Calculated properties

- tetragonal CoPt(001)/cubic GeTe(100) interface: r²SCAN+rVV10 with HSE06 band edges (remark: this method failed a lab check: a barrier's change between two metals on one substrate) n-type barrier height 0.25 eV, p-type barrier height 0.03 eV
- a-ZrO₂ covered by crystalline NbAlC₂, with 7 O/nm² at the interface: r²SCAN (remark: a learned potential made the glass) Φ_m of the separated electrode 5.849 eV
- a-ZrO₂ covered by crystalline WZrN₂, with 4.5 O/nm² at the interface: r²SCAN (remark: a learned potential made the glass) Φ_m of the separated electrode 5.210 eV
- film of tetragonal LaOBr(001) on bcc W(100): r²SCAN+rVV10 (remark: an idealized interface; this method failed its lab check) inverse interface capacitance (electronic response only) -2.9 m²/F, ΔEOT (frozen ions) -1.0 Å
- cubic ZnS(110) on a β-Ba₂TiO₄(10-1) substrate: r²SCAN+rVV10 with HSE06 band edges VBO (ZnS relative to Ba₂TiO₄) 0.84 eV, CBO (ZnS relative to Ba₂TiO₄) -1.52 eV
- a-HfSiO₄ covered by crystalline TaZrN₂, with 7 O/nm² at the interface: r²SCAN (remark: a learned potential made the glass) Φ_m of the separated electrode 4.579 eV
- O interstitial at the TiGe₂/Ge interface with TiGe₂(010) ∥ Ge(001), 1.24×10¹⁴ per cm²: r²SCAN (remark: another sort of site lies lower; the contact is strongly strained; an idealized interface; this method failed its lab check) energy change on moving from the main interface site to an interstitial site in the bulk of germanium 2.18 eV, energy of the Ge-site substitutional defect in the first atomic layer on the TiGe₂ side, relative to the primary interface site -0.56 eV, relative energy of the interface interstitial (main interface site as zero) 0.00 eV, energy of the interstitial configuration in the interior of the TiGe₂ layer, measured from the primary interface site 1.91 eV
- Ti→Co substitution at the TiC(111)∥4H-SiC(0001) interface, 3.05×10¹⁴ per cm²: r²SCAN (remark: a lone dopant may differ; an idealized interface; this method failed its lab check on Si and Ge) segregation energy E_seg from the TiC interior -1.89 eV, ΔΦ_Bn (doped − undoped) -0.26 eV
- Mo substituting for Co at the sevenfold-coordinated CoSi₂(001)/Si(001) interface, 1.69×10¹⁴ per cm²: r²SCAN (remark: another sort of site lies lower; the contact is strongly strained; a lone dopant may differ; an idealized interface; this method failed its lab check) segregation energy E_seg from the CoSi₂ interior -0.88 eV
- bilayer with ZrSSe on top of PtTe₂: r²SCAN+rVV10 with HSE06 band edges (remark: unreliable, as it has next to no gap) CBO (ZrSSe relative to PtTe₂) -0.673 eV
- orthorhombic As₂O₅(100) on a MoSi2-type OsAl₂(110) substrate: r²SCAN+rVV10 with HSE06 band edges VBO (As₂O₅ relative to OsAl₂) -3.66 eV, CBO (As₂O₅ relative to OsAl₂) -0.91 eV
- film of rock-salt MgO(100) on cubic HfN(100): r²SCAN+rVV10 (remark: this method missed its lab check) bulk static ε_r of the film material along the surface normal 9.38, bulk-crystal electronic permittivity of the film material in the film's out-of-plane direction 3.01